| Compound | System | Method | Remark | Result |
|---|---|---|---|---|
| NO adsorbed on fluorinated bixbyite In2O3(111) with 3.4 bridging F per nm² | adsorbed as the whole molecule, 0.56 per square nanometre | rev-vdW-DF2//r²SCAN+rVV10 | not checked against measurements; a self-trapped state could be lower; the gap nearly closes, so it's sensitive to the cell and method; a bond of the surface opens | adsorption energy (negative if bound) -0.60 eV |
| CoCl2 on Co/Si-terminated CoSi(100) in the presence of preadsorbed iodine (5.1 × 10¹⁴ atoms/cm²) | A = 1.17 nm² | RPBE//rev-vdW-DF2 | the same calculation in rev-vdW-DF2 missed its lab check on clean surfaces; the layer rearranges into a higher form than its reference, and a lower one may exist; the search may have missed a lower arrangement of the layer | adsorption energy (negative if bound) -0.23 eV; change in adsorption energy from the clean surface (positive if weaker) 2.38 eV |
| RuH2(PF3)4 adsorbed on Al-terminated RuAl(100) precovered with 4.3 C2H5 per nm² | 1.61 nm² cell | r²SCAN+rVV10//rev-vdW-DF2 | the same calculation in rev-vdW-DF2 missed its lab check on clean surfaces; an adsorbed state may be short-lived; only a state on top of the layer, and a chemisorbed one may have been missed | adsorption energy (negative if bound) -0.58 eV |
| POF3* on Pt(111) | - | RPBE//rev-vdW-DF2 | the same calculation in rev-vdW-DF2 missed its lab check | adsorption energy (negative if bound) 0.20 eV; formation energy (against H2O(g), PH3(g), HF(g) and H2(g)) -1.03 eV |
| CH3CH(CH3)OH on Ru(0001) with 1.3 DMBD nm⁻² preadsorbed | 1.59 nm² cell, dmbd: 2,3-dimethylbutadiene | optB88-vdW//rev-vdW-DF2 | the same calculation in rev-vdW-DF2 missed its lab check on clean surfaces | adsorption energy (negative if bound) -0.83 eV |
| Al(CH3CH(CH2)CH3)3 adsorbed on Al/Ni-terminated NiAl(110) precovered with 6.1 Cl per nm² | 1.64 nm² cell | RPBE//rev-vdW-DF2 | the same calculation in rev-vdW-DF2 missed its lab check on clean surfaces; the layer rearranges into a higher form than its reference, and a lower one may exist; an adsorbed state may be short-lived; it may split as it lands; the search may have missed a lower arrangement of the layer | adsorption energy (negative if bound) 1.08 eV |
| N2/Si(100)-(2×1)-F (one F bonded to each dimer atom) | adsorbed as the whole molecule, 0.85 per square nanometre | HSE06-D3//r²SCAN+rVV10 | not checked against measurements | adsorption energy (negative if bound) -0.16 eV |
| atomic N adsorbed on AlN(0001), with three F for every four top Al atoms | coverage of 1.00 nm⁻² | r²SCAN+rVV10 | not checked against measurements; the slab has an unscreened polarization field; a bond of the surface opens | adsorption energy (negative if bound) -2.51 eV; adsorption energy (against half a free N2 molecule) 2.29 eV |
| O3 adsorbed on GaN(10-10), with one F on each top Ga and one H on each top N | adsorbed as the whole molecule, 1.01 per square nanometre | rev-vdW-DF2//r²SCAN+rVV10 | not checked against measurements | adsorption energy (negative if bound) -0.36 eV |
| PH3 adsorbed on the graphite(0001) surface | adsorbed as the whole molecule, 0.77 per square nanometre | r²SCAN+rVV10 | not checked against measurements | adsorption energy (negative if bound) -0.20 eV |
| hexafluoroacetylacetone (enol) adsorbed on hydroxylated rutile SnO2(110), with 4.7 terminal OH and 4.7 bridging OH per nm² | adsorbed as the whole molecule, 0.78 per square nanometre | rev-vdW-DF2//r²SCAN+rVV10 | not checked against measurements; depends on the slab's thickness | adsorption energy (negative if bound) -0.65 eV |
| MgCp2 on bare Mo(110) | adsorbed as the whole molecule, 0.89 per square nanometre | r²SCAN+rVV10 | this method missed its lab check; partly dissociated, with a bond stretched by over 18% | adsorption energy (negative if bound) -3.43 eV |